According to ωB97X-D3(BJ), the gas-phase silylation V(N(CH3)2)4 + SiH4 → V(N(CH3)2)3(SiH3) + HN(CH3)2 has a d(V–Si) of the new bond in the first product of 2.49 Å, a V–Si Mayer bond order in the first product (new bond) of 0.87, a Hirshfeld charge of V in the first product of 0.33 e, a d(H–N) of the new bond in the second product of 1.01 Å and a Mayer bond order of the new H-N bond in the second product of 0.98.